{"compound": "Na2MnTe2", "space_group": "Ibam", "method": "r2SCAN+rVV10", "mean Bader basin volume V_Bader of Na [Å³]": 10.6, "mean Bader basin volume V_Bader of Mn [Å³]": 15.6, "mean Bader basin volume V_Bader of Te [Å³]": 53.3}
{"compound": "Cs3Hg2Cl7", "space_group": "I4/mmm", "method": "r2SCAN+SOC", "valence-band spin splitting [meV]": 0.00, "linear spin-splitting coefficient for holes [eV Å]": 0.00, "CB spin splitting [meV]": 0.00, "spin-splitting coefficient α for conduction electrons [eV Å]": 0.00}
{"compound": "dilithium metasilicate (Li2SiO3)", "space_group": "Cmc21", "method": "HSE06", "calculated electronic band gap [eV]": 7.17}
{"compound": "SrNb2As2", "space_group": "I4/mmm", "method": "r2SCAN", "real dielectric function ε_1(633 nm)": 9.3, "Im(ε) at 633 nm": 14}
{"compound": "Mg6CuIn2", "space_group": "P-62m", "method": "r2SCAN", "real dielectric function ε_1(633 nm)": -28, "Im(ε) at 633 nm": 25}
{"compound": "CaCu3P2", "space_group": "C2/m", "method": "r2SCAN", "reflectance at a wavelength of 450 nm [%]": 42, "reflectance at a wavelength of 550 nm [%]": 43, "reflectance at a wavelength of 633 nm [%]": 41, "reflectance at a wavelength of 650 nm [%]": 41}
{"compound": "Ba2Sr", "space_group": "Immm", "method": "r2SCAN", "E_form [eV atom⁻¹]": 0.00}
{"compound": "211 MAX phase Nb2AlC", "method": "r2SCAN", "plasma frequency [eV]": 4.76, "r.m.s. Fermi speed [×10⁵ m/s]": 5.70, "interconnect figure of merit ρλ [×10⁻¹⁶ Ω m²]": 13.4, "minimum unscreened plasma frequency [eV]": 2.43, "ħω_p (max) [eV]": 5.57, "product of bulk resistivity and mean free path (ρ_0λ) along the optimal axis [×10⁻¹⁶ Ω m²]": 10.0}
{"compound": "RaP3", "space_group": "C2/m", "method": "r2SCAN+rVV10", "calculated electronic band gap [eV]": 0.85}
{"compound": "CsBeH3", "space_group": "C2/m", "method": "r2SCAN", "shear modulus of elasticity [GPa]": 6.4, "Young's modulus E [GPa]": 16.6, "Poisson's ratio ν": 0.29, "crystallographic density D_x [g/cc]": 2.84, "bulk modulus under hydrostatic loading [GPa]": 12.9, "Ranganathan–Ostoja-Starzewski anisotropy index": 1.7}
{"compound": "gallium monotelluride (GaTe)", "space_group": "C2/m", "method": "r2SCAN+rVV10", "electron effective mass along the b axis [mₑ]": 0.20, "effective electron mass at 9° to the [101] direction [mₑ]": 0.40, "effective electron mass at 14° to the [10−1] direction [mₑ]": 1.3}
{"compound": "Rh3SiB", "space_group": "P21/m", "method": "r2SCAN", "remark": "metallic, and in good metals electrons carry most of the heat", "Pugh ratio (K/G)": 3.64, "longitudinal acoustic velocity [km/s]": 5.81, "transverse wave speed c_T [km/s]": 2.61, "mean sound velocity v_m [km/s]": 2.94, "θ_D [K]": 382, "κ_L,min [W m-1 K-1]": 1.2}
{"compound": "W2Co9Ni", "space_group": "P4/mmm", "method": "r2SCAN", "bandgap calculated with spin–orbit coupling (SOC) [eV]": 0.00}
{"compound": "Sc2ZrAl2", "space_group": "Cmcm", "method": "r2SCAN", "C11 [GPa]": 111, "C12 [GPa]": 66.5, "C13 [GPa]": 75.7, "C22 [GPa]": 169, "C23 [GPa]": 24.9, "C33 [GPa]": 152}
{"compound": "SrMnNpO5", "space_group": "P-1", "method": "r2SCAN+U", "zz component of the Sr electric-field-gradient tensor in its principal axis system [×10²¹ V/m²]": 7.07, "Sr quadrupolar asymmetry parameter η_Q": 0.55, "magnitude of e²qQ/h at the Sr site [MHz]": 52.2, "highest zero-field quadrupole resonance frequency of the Sr nuclei [MHz]": 8.48, "zz component of the Mn electric-field-gradient tensor in its principal axis system [×10²¹ V/m²]": -4.72, "Mn quadrupolar asymmetry parameter η_Q": 0.88}
{"compound": "Ag5GaTe6", "space_group": "C2/m", "method": "r2SCAN+rVV10", "total DOS at the Fermi energy calculated with SOC [per eV per atom]": 0.40}
{"compound": "Cs2CdU3O12", "space_group": "R-3m", "method": "r2SCAN", "mean atomic volume [Å^3/atom]": 19.1}
{"compound": "Zr2Co3Ni4", "space_group": "Fmmm", "method": "r2SCAN", "mean Bader basin volume V_Bader of Zr [Å³]": 12.8, "mean Bader basin volume V_Bader of Co [Å³]": 12.2, "mean Bader basin volume V_Bader of Ni [Å³]": 13.3}
{"compound": "MgCu4ZnIn2", "space_group": "P4/mmm", "method": "r2SCAN", "product of resistivity and electron mean free path along the least favourable axis [×10⁻¹⁶ Ω m²]": 13.1}
{"compound": "C8H8Br2CdN2S2", "space_group": "P-1", "method": "r2SCAN+rVV10", "C44 [GPa]": 13.6, "C55 [GPa]": 4.3, "C66 [GPa]": 4.1, "C14 [GPa]": 1.3, "C15 [GPa]": 2.3, "C16 [GPa]": 0.5}
{"compound": "Ge(SO4)2", "space_group": "C2/m", "method": "r2SCAN+rVV10", "Pugh ratio (K/G)": 1.82, "longitudinal acoustic velocity [km/s]": 3.71, "transverse wave speed c_T [km/s]": 2.09, "mean sound velocity v_m [km/s]": 2.32, "θ_D [K]": 300, "κ_L,min [W m-1 K-1]": 0.82}
{"compound": "RbNa2LiH4", "space_group": "Cmcm", "method": "r2SCAN+SOC", "valence-band spin splitting [meV]": 0.00, "linear spin-splitting coefficient for holes [eV Å]": 0.00, "CB spin splitting [meV]": 0.00, "spin-splitting coefficient α for conduction electrons [eV Å]": 0.00}
{"compound": "FeCo6Zn", "space_group": "P-6m2", "method": "r2SCAN", "mean atomic volume [Å^3/atom]": 11.1}
{"compound": "C6H12Cl2MnN4O2", "space_group": "P21/c", "method": "r2SCAN+rVV10", "N 2p electron count per atom (filled states)": 3.6, "band center ε_2p − E_VBM of occupied N states [eV]": -6.47, "H 1s electron count per atom (filled states)": 0.5, "band center ε_1s − E_VBM of occupied H states [eV]": -8.35, "Cl 3p electron count per atom (filled states)": 5.7, "band center ε_3p − E_VBM of occupied Cl states [eV]": -3.17}